DFT results

DFT (r2SCAN) run on hexagonal TaC (tantalum carbide) in P-62m finished: calculated band gap Eg = 0.00 eV
hybrid DFT (HSE06) run on (100)-oriented tetragonal Ba-Mg-Au-Zn compound BaMgAu2Zn surface in I-4m2, thickness t = 6.5 Å finished: calculated band gap Eg = 0.00 eV
r2SCAN+D3(BJ)-ATM run on rhombohedral Cd3Hg2SeTe4 in R3m finished: formation enthalpy = -0.41 eV/atom
DFT (r2SCAN) run on trigonal Cd7HgSe7Te in P3m1, Li_Cd center (site 1 of 7), substitution level 1/21 (remark: doubtful) finished: substitution energy = -0.07 eV
DFT-PBEsol run on HfZr3Al2 in P-3m1 finished: density of states within about 0.4 eV of the Fermi energy = 0.939 states/eV per atom, Voigt–Reuss–Hill shear modulus = 59.05 GPa, Young's modulus (Voigt–Reuss–Hill average) = 150.8 GPa, highest Gamma-point phonon wavenumber of the calculated cell = 306.7 cm⁻¹, enthalpy of mixing ΔH_mix from the P63/mmc end members Zr2Al and Hf2Al = -1.027 meV per atom, Hill-averaged Poisson ratio = 0.277
DFT (r2SCAN) run on Ti3Co2Au3 in P-62m finished: density of states within about 0.4 eV of the Fermi energy = 0.660 states/eV per atom
DFT (LDA) run on rhombohedral ZrSHCl in R3m, neutral V_Cl center, 28 atoms per supercell finished: calculated energy gap between occupied and unoccupied states = 0.062 eV
DFT (LDA) run on tetragonal Ca-Ag-Zn compound Ca3Ag2Zn in P4/mmm finished: density of states within about 0.2 eV of the Fermi energy = 0.780 states/eV per atom